Computed values

Crystal  Symmetry  Theory  Result
orthorhombic AuCsTe  Pmma, #51  HSE06+D3  theoretical energy band gap 1.76 eV
MgSnP2  I-42d  r2SCAN+rVV10  crystal density 3.43 g cm⁻³; energy relative to competing phases -4 meV per atom; cohesive energy per atom 3.50 eV per atom
tetragonal Ni9Sn2V  P4/mmm, #123  r²SCAN  crystal density 9.44 g cm⁻³; energy relative to competing phases 6 meV per atom; cohesive energy per atom 4.58 eV per atom; DOS(EF) 0.39 per eV per atom
chondrodite (F2Mg5O8Si2)  -  r²SCAN  formation energy from the elements -3.22 eV per atom